Calculated properties

crystal, symmetry, system, theory, remark, result
N2NbTa, Imm2, -, r2SCAN, -, "near-Fermi-level density of states (DOS, window half-width ≈ 0.4 eV) 0.066 states/eV per atom"
Cd5O6Zn, P-6m2, -, r2SCAN, doubtful, "near-Fermi-level density of states (DOS, window half-width ≈ 0.4 eV) 0.026 states/eV per atom"
Ge2Ru, Cmce, -, BLYP, -, "near-Fermi-level density of states (DOS, window half-width ≈ 0.4 eV) 0.695 states/eV per atom"
CFe2O, R-3m, nonmagnetic calculation, LDA, -, "near-Fermi-level density of states (DOS, window half-width ≈ 0.4 eV) 1.518 states/eV per atom"
BaSrO20, P422, -2% uniaxial strain along [110], LDA, -, "near-Fermi-level density of states (DOS, window half-width ≈ 0.4 eV) 0.579 states/eV per atom"
CrO12W3, P4/mmm, constrained to the W3MoO12 lattice, PBE, doubtful, "near-Fermi-level density of states (DOS, window half-width ≈ 0.4 eV) 0.322 states/eV per atom"
CHf2N2Zr, C2, C2 site ordering, PBE, -, "near-Fermi-level density of states (DOS, window half-width ≈ 0.4 eV) 0.267 states/eV per atom"
FeSe2Zn, P-4m2, "under uniaxial strain of +2% in the [001] direction, other dimensions fixed", rev-vdW-DF2, doubtful, "near-Fermi-level density of states (DOS, window half-width ≈ 0.4 eV) 0.749 states/eV per atom"
CGa3Ni9, P4/mmm, +1.5% (001) biaxial strain, PBEsol, "doubtful: the average over energy may be far from the value at the Fermi level itself, and can even change the other way", "near-Fermi-level density of states (DOS, window half-width ≈ 0.4 eV) 0.702 states/eV per atom"
NbTi5O12, C2/m, "-2.4% biaxial strain in the (001) plane, other dimensions held", PBE, "doubtful: the average over energy may be far from the value at the Fermi level itself, and can even change the other way", "near-Fermi-level density of states (DOS, window half-width ≈ 0.4 eV) 0.269 states/eV per atom"
Al3AsIn3P3Sb2, P1, -, PBE, -, "near-Fermi-level density of states (DOS, window half-width ≈ 0.4 eV) 0.037 states/eV per atom; energy relative to the ordered Pmm2 structure -4.499 meV atom⁻¹"
HfTiTa2Si8, Pm, -3.6% biaxial strain in the (001) plane, LAK, -, "near-Fermi-level density of states (DOS, window half-width ≈ 0.4 eV) 0.361 states/eV per atom"